First-principles data

H_i near the a-Y2O3/a-SiO2 interface, d = 5.6 Å into a-Y2O3 (interface 2), coordination 1 O + 1 Y for charge +1 and 4 Y for charge -2
functional: TASK
remark: one site in one model; a metastable level in HSE06; the H stays a proton, with its electrons on the stack's own atoms; the same calculation in HSE06 missed its lab check
(+1/0) charge transition level above the VBM of amorphous Y2O3: 3.39 eV